Calculated properties

Q: What does r²SCAN give for K1 Li2 O7 Pu2 in C2/m, no. 12?
A: The V/N is 13.4 Å³/atom.

Task: estimate the r2SCAN+rVV10 result for As1 Ba1 Sn1 in P4/nmm, no. 129.
Answer: imaginary dielectric function ε_2 (interband only) at 3 eV 7.1 and imaginary dielectric function ε_2 (interband only) at 5 eV 7.9

Task: estimate the r²SCAN result for Ni6Ge2B in P-62m.
Answer: stiffness coefficient c11 321 GPa, stiffness coefficient c12 157 GPa, stiffness coefficient c13 182 GPa, stiffness coefficient c33 224 GPa and stiffness coefficient c44 109 GPa

Task: estimate the r²SCAN result for TaO(PO₄) (tantalum oxyphosphate) in Cc, no. 9.
Answer: B/G 1.46, longitudinal sound velocity v_L 5.34 km s⁻¹, shear sound velocity 3.20 km s⁻¹, v_m 3.54 km s⁻¹, Θ_D 451 K and minimum lattice thermal conductivity 1.2 W m-1 K-1

Q: What does r2SCAN+U give for C1 Co1 Na1 O7 S1 in P1, no. 1?
A: The V/N is 13.4 Å³/atom.

Q: What does r2SCAN+rVV10 give for C10H15N3O5 in P21?
A: The formation enthalpy is -0.39 eV/atom.

Task: estimate the r²SCAN result for Pa1 Pu2 Zn6 in R3̄m, no. 166.
Answer: saturation magnetic polarisation J_s 0.87 T and spin polarisation at the Fermi level 9 %

Task: estimate the r²SCAN result for Ca2InNbO6 in P21/c.
Answer: occupation n_5s per In atom 0.6, centre of gravity of the occupied In 5s states with respect to the top of the valence band -5.17 eV, occupation n_5p per In atom 0.7, centre of gravity of the occupied In 5p states with respect to the top of the valence band -3.02 eV, occupation n_4d per Nb atom 2.6 and centre of gravity of the occupied Nb 4d states with respect to the top of the valence band -3.16 eV

Q: What does r²SCAN give for Rh4Pd5Si4 in I4/m?
A: The Rh 4d projected DOS at the Fermi level (states/eV per Rh atom) is 0.86, the Pd 4d projected DOS at the Fermi level (states/eV per Pd atom) is 0.30 and the Si 3p projected DOS at the Fermi level (states/eV per Si atom) is 0.32.

Task: estimate the HSE06 result for Mg3Si6P8 in P4332.
Answer: computed band gap 2.69 eV

Task: estimate the r²SCAN result for LaYS₃ (lanthanum yttrium sulfide) in Pnma, no. 62.
Answer: energy above the convex hull 8 meV atom⁻¹, atomization energy per atom 5.85 eV/atom and D_calc 4.58 g/cc

Task: estimate the r2SCAN+rVV10 shifted to the HSE06 gap result for Cs1 Np1 Po2 in P6₃/mmc, no. 194.
Answer: n(E ⊥ c) at 589 nm 3.23 and refractive index n in the crystallographic c direction at λ = 589 nm 2.85